Computed values

GGA-PBEsol gives ZnCdGeSiO$_6$ in No. 146 an average electron effective mass of 0.25 m_e. GGA-PBE gives WSO6 in R-3 an average electron effective mass of 1.01 m_e. GGA-PBE predicts that Mg$_2$Cd$_4$ZnHgTe$_8$ in No. 44 has an average electron effective mass of 0.06 m_e. DFT-LDA gives an atomically thin sheet of Sb$_2$SeTe$_2$ in No. 160 (2-layer) an average electron effective mass of 0.09 m_e. GGA-PBEsol predicts that an atomically thin sheet of BiSbSe$_2$Te in No. 160 (2-layer) has an average electron effective mass of 0.10 m_e. DFT-LDA predicts that InAlO$_3$ in No. 8 has an average electron effective mass of 0.26 m_e. r2SCAN+D4 predicts that rhombohedral InGaAl2O6 in R3 has an average electron effective mass of 0.32 m_e. GGA-PBEsol gives Na$_4$Se$_5$S in No. 8 (remark: doubtful) an average electron effective mass of 0.35 m_e. rev-vdW-DF2 predicts that Sb$_2$OS$_2$ (antimony oxysulfide) in No. 12 (remark: doubtful) has an average electron effective mass of 0.37 m_e. PBE+D3(BJ) predicts that Y$_2$Bi$_2$Se$_3$Te$_3$ in No. 8 has an average electron effective mass of 0.22 m_e. GLLB-SC predicts that an atomically thin sheet of 2H-molybdenum ditelluride (2-layer) has an average electron effective mass of 0.55 m_e. rev-vdW-DF2 predicts that La$_2$Sc$_8$AlInN$_{12}$ in No. 12 has an average electron effective mass of 0.36 m_e. GGA-PBE gives Mg2Zn2S3Te in Amm2 an average electron effective mass of 0.19 m_e. PBE+D3 predicts that InGaSe$_2$ in No. 186 has an average electron effective mass of 0.08 m_e. GGA-PBE gives a sheet of W2MoS5Te in Cm (2 layers) (remark: doubtful) an average electron effective mass of 0.48 m_e. PBE+rVV10L gives Hf2Se3S in Cm (remark: doubtful) an average electron effective mass of 0.42 m_e. DFT-LDA predicts that LiY$_3$S$_3$Te$_2$ in No. 189 (remark: doubtful) has an average electron effective mass of 1.12 m_e. DFT-LDA predicts that Zn$_2$SnSiO$_6$ in No. 146 has an average electron effective mass of 0.27 m_e. GGA-PBEsol predicts that LiInS2 in R3m has an average electron effective mass of 0.38 m_e. PBE+D3(BJ) predicts that an atomically thin sheet of CuTeBr in No. 70 (number of layers: 1) has an average electron effective mass of 1.61 m_e. PBE+D3 gives In2SeS in R3m an average electron effective mass of 0.11 m_e. r2SCAN meta-GGA gives tetragonal VHfZrNbO8 in I-4 an average electron effective mass of 1.42 m_e. PBEsol+D3 predicts that BiSbSTe2 in R3m has an average electron effective mass of 0.25 m_e. GGA-PBEsol predicts that YLuSc2O6 in R3 has an average electron effective mass of 2.49 m_e. rev-vdW-DF2 predicts that an atomically thin sheet of HfZrSe$_4$ in No. 13 (number of layers: 1) (remark: doubtful) has an average electron effective mass of 0.34 m_e. GLLB-SC predicts that an atomically thin sheet of SbAsO$_4$ has an average electron effective mass of 0.74 m_e. LAK gives an atomically thin sheet of SnSb$_2$Se$_2$Te$_2$ in No. 160 (number of layers: 1) an average electron effective mass of 0.72 m_e. GLLB-SC predicts that Be$_2$ZnF$_6$ in No. 21 has an average electron effective mass of 1.01 m_e. PW91 gives HgMgZn4S4Se2 in Cm an average electron effective mass of 0.15 m_e. r2SCAN+D3(BJ) predicts that a sheet of bismuthinite (Bi2S3) in Pnma (2 layers) has an average electron effective mass of 0.28 m_e. GLLB-SC gives Ge$_2$Sb$_4$SeTe$_7$ in No. 8 (remark: doubtful) an average electron effective mass of 0.21 m_e. PBE+D3(BJ) gives a sheet of As2Se3 in C2/m (1 layer) an average electron effective mass of 0.12 m_e.